Task: estimate the DFT-LDA result for niobium on the titanium site (Nb_Ti) in Cr₄TaTi in F4̄3m, #216 (1 in 4).
Answer: density of states within about 0.4 eV of the Fermi level 0.870 states/eV per atom

Q: What does HSE06 hybrid DFT give for the (010) surface of SrScCuTe3 in P21/m (4.2 Å film)?
A: The computed smallest direct gap is 2.820 eV.

Task: estimate the vdW-DF2 result for titanium on the tantalum site (Ti_Ta) in C₃Nb₅Ta in R3, #146 (1 in 4).
Answer: substitution energy -0.14 eV

Task: estimate the r2SCAN+rVV10 result for CNi₆Zn₂ in Fm3̄m, #225.
Answer: formation energy -0.18 eV per atom

Q: What does DFT-LDA give for the (10-10) surface of Ni5Al in P-62m (11.2 Å film)?
A: The density of states within about 0.2 eV of the Fermi level is 1.591 states/eV per atom, the spin polarisation near the Fermi level is -45.05 % and the largest spin moment on one atom is 0.285 μB.

Task: estimate the SG4 result for the (101) surface of BaMgCu in P4/nmm (7.8 Å film) (remark: doubtful: it includes the strain energy of another functional's geometry).
Answer: surface energy 0.64 J/m²

Q: What does N12 give for a neutral La vacancy in LaHCl2 in R3m (28-atom cell, from the pure elements) (remark: doubtful: it includes the strain energy of another functional's geometry)?
A: The formation energy is 7.82 eV.

Task: estimate the r2SCAN meta-GGA result for the (101) surface of Rb2PoCl6 in I4/m (17.9 Å film).
Answer: surface energy 0.07 J/m²

Task: estimate the r2SCAN meta-GGA result for the neutral strontium vacancy (V_Sr) (site 1 of 2) in Al₂HfO₉Sr₃ in P3̄m1, #164 (45-atom cell).
Answer: density of states within about 0.4 eV of the Fermi level 0.686 states/eV per atom

Q: What does DFT (PBEsol) give for the (101̄1) μ-Co₇Ta₆ surface (8.2 Å film)?
A: The work function is 4.32 eV.

Q: What does r2SCAN meta-GGA give for the (001) F₈Zn₂Zr surface in C2/m, #12 (12.8 Å film)?
A: The surface energy is 0.18 J/m².

Q: What does r2SCAN meta-GGA give for Bi₃Ca₂ in C2/m, #12?
A: The shortest distance between two atoms is 3.242 Å.

Q: What does HISS give for AlCSm₃ in Pm3̄m, #221?
A: The density of states within about 0.4 eV of the Fermi level is 0.399 states/eV per atom, the spin polarisation near the Fermi level is -18.23 % and the largest spin moment on one atom is 4.975 μB.

Q: What does BEEF-vdW give for arsenic on the aluminum site (As_Al) in β-Al₂O₅Ti in Cmcm, #63 (1 in 12)?
A: The computed widest gap near the Fermi level is 1.537 eV and the computed gap between filled and empty levels is 1.537 eV.

Q: What does HSE03 give for the (112̄0) AsTe₂Tl surface in R3m, #160 (10.4 Å film) (remark: doubtful: it includes the strain energy of another functional's geometry)?
A: The surface energy is 0.14 J/m².

Task: estimate the DFT (PBEsol) result for InGaN2 in Pmc21.
Answer: formation energy -0.26 eV per atom

Q: What does HSE06 hybrid DFT give for C₃MoSi₃Ti₈ in Cmcm, #63 (far pair)?
A: The density of states within about 0.4 eV of the Fermi level is 0.409 states/eV per atom.

Q: What does r2SCAN+rVV10 give for the neutral hydrogen vacancy (V_H) in HIOPb in C2/m, #12 (32-atom cell, from the pure elements)?
A: The formation energy is 2.55 eV.

Task: estimate the PBEsol+DMFT result for a neutral bismuth-on-iron antisite defect (Bi_Fe) in BiFeO₄ in I4₁md, #109 (36-atom cell).
Answer: largest lasting moment of a d shell in the paramagnet 4.549 μB and largest instantaneous moment of a d shell 4.600 μB

Q: What does TASK give for a neutral platinum-on-magnesium antisite defect (Pt_Mg) in CuMgPtSc in F4̄3m, #216 (32-atom cell)?
A: The density of states within about 0.4 eV of the Fermi level is 0.495 states/eV per atom.

Q: What does DFT (PBEsol) give for the (101̄0) AlPd₆Sn₂ surface in P6̄2m, #189 (6.1 Å film) (remark: doubtful)?
A: The work function is 4.74 eV.

Q: What does r2SCAN+D3(BJ) give for a nanosheet of ScSe₃Si in R3̄, #148 (4 layers)?
A: The hole mass (harmonic mean over directions) is 4.695 m_e.

Q: What does optB88-vdW give for the (100) MnPdSi₂Y surface in I4̄m2, #119 (4.0 Å film)?
A: The density of states within about 0.2 eV of the Fermi level is 0.898 states/eV per atom and the largest spin moment on one atom is 3.714 μB.

Q: What does TM give for indium on the gallium site (In_Ga) (site 1 of 4) in Ga₆P₅Sb in Cm, #8 (1 in 18)?
A: The computed widest gap near the Fermi level is 0.544 eV and the computed gap between filled and empty levels is 0.544 eV.